Calculated properties

- diamond cubic silicon in Fd-3m, #227, nearest-neighbor Sb<sub>Si</sub>–Si<sub>i</sub> pair, charge 0, spin 1/2, about Cs symmetry, nucleus: Si with 4 Si at 2.33 to 2.36 Å, 5.25 Å from the atom with the most spin, mean of 2 alike: r²SCAN on HSE06 geometries (remark: the isotropic part lacks core polarization) Fermi-contact hyperfine coupling a for silicon-29 -21.5 MHz, ²⁹Si anisotropic hyperfine parameter b (with A∥ = a + 2b) -1.59 MHz
- gaseous AlH2Cp, 10 Pa in 100 Pa of N2: unimolecular rate theory on PBE0-D3(BJ) (remark: the same calculation in ωB97M-V missed its lab check on main-group rates) upper bound on the total one-step unimolecular decomposition rate constant, as log10(k/s⁻¹), at 100 °C -15.5, upper bound on the total one-step unimolecular decomposition rate constant, as log10(k/s⁻¹), at 200 °C -9.5, upper bound on the total one-step unimolecular decomposition rate constant, as log10(k/s⁻¹), at 300 °C -5.6, upper bound on the total one-step unimolecular decomposition rate constant, as log10(k/s⁻¹), at 400 °C -2.8, temperature for an upper-limit total one-step unimolecular decomposition rate of 0.01 s⁻¹ 435 °C
- N(CH3)3 adsorbed on Rh(111): r²SCAN+rVV10//rev-vdW-DF2 (remark: the same calculation in rev-vdW-DF2 missed its lab check on binding energies; the slab's lower magnetic state isn't used) ΔG<sub>ads</sub> (harmonic approximation, 200 °C, 10 Pa) -0.31 eV, ΔG<sub>ads</sub> (harmonic approximation, 300 °C, 10 Pa) -0.05 eV, ΔG<sub>ads</sub> (harmonic approximation, 400 °C, 10 Pa) 0.20 eV
- a regular Ga-O bond near the interface of amorphous Al2O3 on amorphous InGaZn4O7, 0.3 Å into the amorphous InGaZn4O7 from interface 1, total charge 0, reaction: Ga-O + H2 → Ga-H + H-O: HISS + transition-state theory with a kT/h prefactor (remark: one path at one site in one model; an end point may not be fully relaxed; not checked against measurements) base-10 logarithm of the zero-point-corrected forward rate in s⁻¹ at 125 °C -1.2, base-10 logarithm of the zero-point-corrected forward rate in s⁻¹ at 400 °C 4.8
- pair of neutral Te and Cs atoms in vacuum, lowest electronic state found: scalar-relativistic r²SCAN energy of the second-lowest electron configuration found relative to the lowest at r = 1.2 Å 0.79 eV, energy of the second-lowest electron configuration found relative to the lowest at r = 1.3 Å 0.64 eV, energy of the second-lowest electron configuration found relative to the lowest at r = 1.4 Å 0.30 eV, energy of the second-lowest electron configuration found relative to the lowest at r = 1.5 Å 0.06 eV, energy of the second-lowest electron configuration found relative to the lowest at r = 1.6 Å 0.38 eV, energy of the second-lowest electron configuration found relative to the lowest at r = 2.8 Å 0.49 eV
- amorphous SrTiO3, reaction Ti-O + H2O → Ti-OH + H-O of one molecule with one Ti-O bond, at one 1.8 Å bond picked for a low transition state, with the attacked Ti bonded to 5 O, and the leaving O to 1 Ti and 3 Sr at angles of 100°, 100° and 106° to the bond, in the product: r²SCAN+rVV10 (remark: a learned potential made the glass; other bonds change too; the attacked bond doesn't fully break) distance of the departing oxygen atom from the attacked titanium atom 2.02 Å, d(Ti–O) between the attacked atom and the O from the molecule 2.13 Å, d(O_molecule–H_transferred) 3.53 Å, leaving O–transferred H separation 0.98 Å
- gas-phase electron-impact dissociative ionization e + Mo(C<sub>2</sub>H<sub>4</sub>)(CO)<sub>2</sub> → Mo(C<sub>2</sub>H<sub>4</sub>)(CO)⁺ + CO + 2e: PBE0-D3(BJ)//ωB97X-D3(BJ) (remark: not checked against measurements; a ground state's spin is unsure) thermodynamic threshold energy at 0 K 8.82 eV
- Ti-doped wurtzite GaN with Ti on 12.5% of cation sites and charge-compensating vacancies on 4.17% of cation sites, stress-free, one quasi-random Ga40Ti6N48 cell, uniform polarization reversal through the layered hexagonal structure: HSE06 on r²SCAN+rVV10 geometries calculated E<sub>gap</sub> (at the transition state) 2.69 eV